Simulation summary

With r²SCAN, we obtain for potassium aluminum germanide (KAl2Ge) in P4/nmm, #129 a ratio of the middle to the lowest plasma frequency of 16.5.
With r²SCAN+rVV10, we obtain for La2Ge2Br in I41/amd, #141 a ratio of the middle to the lowest plasma frequency of 10.0.